Simulation summary

## Li–Os pair (neutral atoms, isolated), state: lowest found, energy reference: free atoms
scalar-relativistic ωB97M-V results
remark: not checked against measurements; lacks spin-orbit coupling, which matters here
interaction energy at a separation of 1.3 Å: 6.990 eV
interaction energy at a separation of 1.4 Å: 4.304 eV
interaction energy at a separation of 1.5 Å: 2.510 eV
interaction energy at a separation of 1.6 Å: 1.245 eV
interaction energy at a separation of 1.8 Å: -0.355 eV
interaction energy at a separation of 2 Å: -1.170 eV

## an isolated pair of neutral Cd and Ba atoms, lowest electronic state found, relative to the separate atoms
scalar-relativistic CCSD(T) results
remark: not checked against measurements
interaction energy at a separation of 1.8 Å: 15.43 eV
interaction energy at a separation of 2 Å: 8.599 eV
interaction energy at a separation of 2.2 Å: 5.085 eV
interaction energy at a separation of 2.4 Å: 3.131 eV
interaction energy at a separation of 2.6 Å: 1.944 eV
interaction energy at a separation of 2.8 Å: 1.276 eV

## Ca–Ti pair (neutral atoms, isolated), state: lowest found, energy reference: free atoms
scalar-relativistic CCSD(T) results
remark: not checked against measurements
interaction energy at a separation of 1.2 Å: 37.11 eV
interaction energy at a separation of 1.3 Å: 25.24 eV
interaction energy at a separation of 1.4 Å: 17.21 eV
interaction energy at a separation of 1.5 Å: 11.84 eV
interaction energy at a separation of 1.6 Å: 8.295 eV
interaction energy at a separation of 1.8 Å: 4.209 eV

## Zn–Ru pair (neutral atoms, isolated), state: lowest found, energy reference: free atoms
scalar-relativistic CCSD(T) results
remark: not checked against measurements
interaction energy at a separation of 0.7 Å: 590.3 eV
interaction energy at a separation of 0.8 Å: 347.5 eV
interaction energy at a separation of 0.9 Å: 214.1 eV
interaction energy at a separation of 1 Å: 134.5 eV
interaction energy at a separation of 1.1 Å: 85.11 eV
interaction energy at a separation of 1.2 Å: 54.17 eV

## P–Ga pair (neutral atoms, isolated), state: lowest found, energy reference: free atoms
scalar-relativistic ωB97M-V results
remark: not checked against measurements
interaction energy at a separation of 1.1 Å: 42.99 eV
interaction energy at a separation of 1.2 Å: 27.86 eV
interaction energy at a separation of 1.3 Å: 17.67 eV
interaction energy at a separation of 1.4 Å: 10.73 eV
interaction energy at a separation of 1.5 Å: 6.066 eV
interaction energy at a separation of 1.6 Å: 2.998 eV

## Ne–Cd pair (neutral atoms, isolated), state: lowest found, energy reference: free atoms
scalar-relativistic MP2 results
remark: not checked against measurements
interaction energy at a separation of 0.2 Å: 8869.7 eV
interaction energy at a separation of 0.25 Å: 5456.0 eV
interaction energy at a separation of 0.3 Å: 3576.3 eV
interaction energy at a separation of 0.35 Å: 2481.7 eV
interaction energy at a separation of 0.4 Å: 1790.0 eV
interaction energy at a separation of 0.45 Å: 1304.0 eV

## an isolated pair of neutral Sn and Sb atoms, lowest electronic state found, relative to the separate atoms
scalar-relativistic ωB97M-V results
remark: not checked against measurements
interaction energy at a separation of 2.4 Å: -1.898 eV

## an isolated pair of neutral Cd and Lu atoms, lowest electronic state found, relative to the separate atoms
scalar-relativistic LDA results
remark: not checked against measurements
interaction energy at a separation of 1.5 Å: 29.39 eV
interaction energy at a separation of 1.6 Å: 19.83 eV
interaction energy at a separation of 1.8 Å: 9.213 eV
interaction energy at a separation of 2 Å: 4.153 eV
interaction energy at a separation of 2.2 Å: 1.572 eV
interaction energy at a separation of 2.4 Å: 0.269 eV

## Si–Cl pair (neutral atoms, isolated), state: lowest found, energy reference: free atoms
scalar-relativistic Hartree-Fock results
remark: not checked against measurements
interaction energy at a separation of 0.4 Å: 1158.0 eV
interaction energy at a separation of 0.45 Å: 841.0 eV
interaction energy at a separation of 0.5 Å: 621.6 eV
interaction energy at a separation of 0.6 Å: 361.8 eV
interaction energy at a separation of 0.7 Å: 227.5 eV
interaction energy at a separation of 0.8 Å: 151.8 eV

## Pd–Tl pair (neutral atoms, isolated), state: lowest found, energy reference: free atoms
scalar-relativistic r2SCAN results
remark: not checked against measurements; lacks spin-orbit coupling, which matters here
interaction energy at a separation of 1.8 Å: 6.972 eV
interaction energy at a separation of 2 Å: 0.882 eV
interaction energy at a separation of 2.2 Å: -1.495 eV
interaction energy at a separation of 2.4 Å: -2.260 eV

## Ru–Lu pair (neutral atoms, isolated), state: lowest found, energy reference: free atoms
scalar-relativistic MP2 results
remark: not checked against measurements
interaction energy at a separation of 0.5 Å: 3488.6 eV
interaction energy at a separation of 0.9 Å: 345.9 eV
interaction energy at a separation of 1 Å: 202.3 eV
interaction energy at a separation of 1.1 Å: 118.8 eV
interaction energy at a separation of 1.2 Å: 69.19 eV
interaction energy at a separation of 1.3 Å: 39.07 eV

## He–Na pair (neutral atoms, isolated), state: lowest found, energy reference: free atoms
scalar-relativistic PBE0 results
remark: not checked against measurements
interaction energy at a separation of 0.05 Å: 4641.2 eV
interaction energy at a separation of 0.07 Å: 2991.9 eV
interaction energy at a separation of 0.1 Å: 1814.8 eV
interaction energy at a separation of 0.125 Å: 1291.1 eV
interaction energy at a separation of 0.15 Å: 955.9 eV
interaction energy at a separation of 0.2 Å: 565.5 eV

## Ar–Sc pair (neutral atoms, isolated), state: lowest found, energy reference: free atoms
scalar-relativistic CCSD(T) results
remark: not checked against measurements
interaction energy at a separation of 1.1 Å: 63.08 eV
interaction energy at a separation of 1.2 Å: 44.29 eV
interaction energy at a separation of 1.3 Å: 31.36 eV
interaction energy at a separation of 1.4 Å: 22.28 eV
interaction energy at a separation of 1.5 Å: 15.79 eV
interaction energy at a separation of 1.6 Å: 11.08 eV

## S–Cu pair (neutral atoms, isolated), state: lowest found, energy reference: free atoms
scalar-relativistic PBE0 results
remark: not checked against measurements
interaction energy at a separation of 0.2 Å: 8806.0 eV
interaction energy at a separation of 0.25 Å: 5502.3 eV
interaction energy at a separation of 0.3 Å: 3583.9 eV
interaction energy at a separation of 0.35 Å: 2401.6 eV
interaction energy at a separation of 0.4 Å: 1666.6 eV
interaction energy at a separation of 0.45 Å: 1199.3 eV

## Na–W pair (neutral atoms, isolated), state: lowest found, energy reference: free atoms
scalar-relativistic CCSD(T) results
remark: not checked against measurements
interaction energy at a separation of 0.3 Å: 4948.8 eV
interaction energy at a separation of 0.35 Å: 3286.5 eV
interaction energy at a separation of 0.4 Å: 2275.9 eV
interaction energy at a separation of 0.45 Å: 1625.4 eV
interaction energy at a separation of 0.5 Å: 1181.3 eV
interaction energy at a separation of 0.6 Å: 642.5 eV

## F–Ir pair (neutral atoms, isolated), state: lowest found, energy reference: free atoms
scalar-relativistic ωB97M-V results
remark: not checked against measurements; lacks spin-orbit coupling, which matters here
interaction energy at a separation of 1.4 Å: 2.330 eV
interaction energy at a separation of 1.5 Å: -0.954 eV
interaction energy at a separation of 1.6 Å: -2.657 eV

## Ge–Sb pair (neutral atoms, isolated), state: lowest found, energy reference: free atoms
scalar-relativistic LDA results
remark: not checked against measurements
interaction energy at a separation of 1.3 Å: 43.88 eV
interaction energy at a separation of 1.4 Å: 27.50 eV
interaction energy at a separation of 1.5 Å: 16.62 eV
interaction energy at a separation of 1.6 Å: 9.302 eV
interaction energy at a separation of 1.8 Å: 1.105 eV
interaction energy at a separation of 2 Å: -2.353 eV

## He–Ag pair (neutral atoms, isolated), state: lowest found, energy reference: free atoms
scalar-relativistic r2SCAN results
remark: not checked against measurements
interaction energy at a separation of 2.2 Å: 0.252 eV
interaction energy at a separation of 2.4 Å: 0.151 eV
interaction energy at a separation of 2.6 Å: 0.092 eV
interaction energy at a separation of 2.8 Å: 0.056 eV

## Li–Mg pair (neutral atoms, isolated), state: lowest found, energy reference: free atoms
scalar-relativistic PBE0 results
remark: not checked against measurements
interaction energy at a separation of 1.2 Å: 8.850 eV
interaction energy at a separation of 1.3 Å: 6.915 eV
interaction energy at a separation of 1.4 Å: 5.467 eV
interaction energy at a separation of 1.5 Å: 4.333 eV
interaction energy at a separation of 1.6 Å: 3.422 eV
interaction energy at a separation of 1.8 Å: 2.097 eV

## Ar–Lu pair (neutral atoms, isolated), state: lowest found, energy reference: free atoms
scalar-relativistic ωB97M-V results
remark: not checked against measurements
interaction energy at a separation of 2.2 Å: 1.942 eV
interaction energy at a separation of 2.4 Å: 1.033 eV
interaction energy at a separation of 2.6 Å: 0.577 eV
interaction energy at a separation of 2.8 Å: 0.336 eV
interaction energy at a separation of 3 Å: 0.198 eV
interaction energy at a separation of 3.25 Å: 0.096 eV

## Se–Os pair (neutral atoms, isolated), state: lowest found, energy reference: free atoms
scalar-relativistic r2SCAN results
remark: not checked against measurements; lacks spin-orbit coupling, which matters here
interaction energy at a separation of 1.8 Å: -0.417 eV
interaction energy at a separation of 2 Å: -3.333 eV

## an isolated pair of neutral Mn and Se atoms, lowest electronic state found, relative to the separate atoms
scalar-relativistic PBE0 results
remark: not checked against measurements
interaction energy at a separation of 0.25 Å: 8918.5 eV
interaction energy at a separation of 0.3 Å: 5827.9 eV
interaction energy at a separation of 0.35 Å: 4008.5 eV
interaction energy at a separation of 0.4 Å: 2712.2 eV
interaction energy at a separation of 0.45 Å: 1889.7 eV
interaction energy at a separation of 0.5 Å: 1361.0 eV

## F–Zn pair (neutral atoms, isolated), state: lowest found, energy reference: free atoms
scalar-relativistic LDA results
remark: not checked against measurements
interaction energy at a separation of 0.15 Å: 9148.9 eV
interaction energy at a separation of 0.2 Å: 5195.1 eV
interaction energy at a separation of 0.25 Å: 3269.4 eV
interaction energy at a separation of 0.3 Å: 2204.4 eV
interaction energy at a separation of 0.35 Å: 1486.2 eV
interaction energy at a separation of 0.4 Å: 1018.2 eV

## Cr–Co pair (neutral atoms, isolated), state: lowest found, energy reference: free atoms
scalar-relativistic Hartree-Fock results
remark: not checked against measurements
interaction energy at a separation of 0.5 Å: 1095.6 eV
interaction energy at a separation of 0.6 Å: 555.1 eV
interaction energy at a separation of 0.7 Å: 302.0 eV
interaction energy at a separation of 0.8 Å: 175.8 eV
interaction energy at a separation of 0.9 Å: 106.2 eV
interaction energy at a separation of 1 Å: 65.80 eV